Task: estimate the r²SCAN+rVV10+SOC result for Ni2FeTe4 in C2/m.
Answer: density of states within about 0.2 eV of the Fermi level 0.713 states/eV per atom

Q: What does hybrid DFT (HSE06) give for Pb4CGe3 in P-4m2 (ε_biax = -1.5% in the (001) plane)?
A: The density of states within about 0.2 eV of the Fermi level is 0.193 states/eV per atom, the energy relative to the unstrained cell is 3.136 meV/atom and the mean in-plane stress, positive in tension is -1.212 GPa.

Q: What does OFR2 give for SnLaMg in P63/mmc?
A: The density of states within about 0.2 eV of the Fermi level is 0.610 states/eV per atom.

Q: What does SOGGA11 give for RuTi in Pnma?
A: The density of states within about 0.2 eV of the Fermi level is 0.712 states/eV per atom.

Task: estimate the MS2 result for Al3Cu2PtZr3 in P-62m.
Answer: density of states within about 0.2 eV of the Fermi level 0.487 states/eV per atom

Task: estimate the hybrid DFT (HSE06) result for Cu2Si in P-62m (at the lattice parameters of Pd2Si).
Answer: density of states within about 0.2 eV of the Fermi level 0.334 states/eV per atom

Task: estimate the hybrid DFT (HSE06) result for L12 TiPd3 in Pm-3m (-0.75% biaxial strain in the (111) plane) (remark: doubtful: the average over energy may be far from the value at the Fermi level itself, and can even change the other way).
Answer: density of states within about 0.2 eV of the Fermi level 0.296 states/eV per atom

Task: estimate the r²SCAN+SOC result for PtAg2Zn3 in P4/mmm.
Answer: density of states within about 0.2 eV of the Fermi level 0.236 states/eV per atom

Q: What does optB86b-vdW give for CrTi2 in Cmcm (ε_biax = -0.5% in the (001) plane)?
A: The density of states within about 0.2 eV of the Fermi level is 1.376 states/eV per atom.

Task: estimate the PBEsol+SOC result for Al3Fe4Si in P4/mmm.
Answer: density of states within about 0.2 eV of the Fermi level 0.999 states/eV per atom, largest spin moment on one atom 0.659 μB and largest orbital moment on one atom, in size 0.037 μB

Q: What does optB88-vdW give for Ru3Ge2 in P-3m1?
A: The density of states within about 0.2 eV of the Fermi level is 1.315 states/eV per atom.

Q: What does vdW-DF-cx give for Mo4C3 in Cmmm?
A: The density of states within about 0.2 eV of the Fermi level is 0.432 states/eV per atom.

Q: What does MN15-L give for Sb3AlN3P in P3m1?
A: The density of states within about 0.2 eV of the Fermi level is 0.120 states/eV per atom.

Q: What does WC give for IrCo2Si3 in P4/mmm?
A: The density of states within about 0.2 eV of the Fermi level is 0.665 states/eV per atom.

Q: What does DFT (r2SCAN) give for ErRbTe2 in R-3m?
A: The density of states within about 0.2 eV of the Fermi level is 1.263 states/eV per atom, the mean Fermi velocity is 0.751 10⁵ m/s, the spin polarisation near the Fermi level is -83.90 % and the largest spin moment on one atom is 2.686 μB.

Q: What does vdW-DF3-opt1 give for Au2Pt2Mo in P-3m1 (+2% strain along [1-100], no Poisson relaxation)?
A: The density of states within about 0.2 eV of the Fermi level is 0.875 states/eV per atom, the energy relative to the unstrained cell is 4.887 meV/atom and the uniaxial stress, positive in tension is 5.336 GPa.

Task: estimate the hybrid DFT (HSE06) result for Mo2Si3C5 in R3m (-1.5% strain along [0001], no Poisson relaxation).
Answer: density of states within about 0.2 eV of the Fermi level 0.215 states/eV per atom, energy relative to the unstrained cell 3.856 meV/atom and uniaxial stress, positive in tension -7.522 GPa

Task: estimate the MS2 result for LuCaS2 in P63/mmc.
Answer: density of states within about 0.2 eV of the Fermi level 0.336 states/eV per atom

Q: What does DFT-PBEsol give for Ag4Mg2La in I4/mmm (remark: doubtful)?
A: The density of states within about 0.2 eV of the Fermi level is 0.545 states/eV per atom.

Task: estimate the DFT-PBEsol result for rock-salt SnAs (under 4 GPa pressure).
Answer: density of states within about 0.2 eV of the Fermi level 0.298 states/eV per atom, mean Fermi velocity 15.60 10⁵ m/s, shear modulus (Hill average) 38.65 GPa, Young's modulus (Hill average) 101.8 GPa, elastic constant C11 202.2 GPa and elastic constant C12 37.63 GPa

Task: estimate the vdW-DF2 result for CoRu4Mo in R3 (ε_biax = +0.8% in the (0001) plane).
Answer: density of states within about 0.2 eV of the Fermi level 1.231 states/eV per atom

Task: estimate the OFR2 result for W2Si3C5 in R3m.
Answer: density of states within about 0.2 eV of the Fermi level 0.283 states/eV per atom

Task: estimate the DFT-PBEsol result for La2Ca3 in R-3m (under 8 GPa pressure).
Answer: density of states within about 0.2 eV of the Fermi level 1.341 states/eV per atom

Q: What does DFT-PBEsol give for Be2LiNaSb2 in P-3m1 (at the lattice parameters of NaLiBe2As2)?
A: The density of states within about 0.2 eV of the Fermi level is 0.151 states/eV per atom.

Q: What does optB86b-vdW give for GaPdIr2 in P4/mmm?
A: The density of states within about 0.2 eV of the Fermi level is 0.780 states/eV per atom and the mean Fermi velocity is 3.535 10⁵ m/s.

Q: What does hybrid DFT (HSE06) give for Zn2Sr3Ba in P4mm?
A: The density of states within about 0.2 eV of the Fermi level is 0.838 states/eV per atom, the shear modulus (Hill average) is 11.73 GPa, the Young's modulus (Hill average) is 28.30 GPa, the elastic constant C11 is 38.87 GPa, the elastic constant C12 is 4.64 GPa and the elastic constant C13 is 8.23 GPa.

Q: What does hybrid DFT (HSE06) give for Cu4CaAs2 in R-3m (+2.25% shear deformation between [0001] and [1-100])?
A: The density of states within about 0.2 eV of the Fermi level is 0.114 states/eV per atom, the energy relative to the unstrained cell is 0.512 meV/atom and the shear stress is 0.477 GPa.

Task: estimate the AM05 result for AlYLaAg in F-43m (at the lattice parameters of MgLaYAl).
Answer: density of states within about 0.2 eV of the Fermi level 1.062 states/eV per atom and mean Fermi velocity 2.017 10⁵ m/s

Task: estimate the WC result for Al4Ir5Ge in P4/mmm (+2% strain along [110], no Poisson relaxation) (remark: doubtful).
Answer: density of states within about 0.2 eV of the Fermi level 0.350 states/eV per atom

Task: estimate the TM result for L12 Rh3Ta (+2.4% axial strain in the [001] direction).
Answer: density of states within about 0.2 eV of the Fermi level 0.523 states/eV per atom, mean Fermi velocity 5.204 10⁵ m/s, energy relative to the unstrained cell 8.283 meV/atom and uniaxial stress, positive in tension 7.842 GPa

Task: estimate the DFT-PBEsol result for Ga2V3HfC2 in P3m1.
Answer: density of states within about 0.2 eV of the Fermi level 0.520 states/eV per atom, shear modulus (Hill average) 118.8 GPa, Young's modulus (Hill average) 291.0 GPa, elastic constant C11 328.0 GPa, elastic constant C12 90.20 GPa and elastic constant C13 112.5 GPa

Q: What does rev-vdW-DF2 give for RhSrSi in P4/nmm?
A: The density of states within about 0.2 eV of the Fermi level is 0.504 states/eV per atom.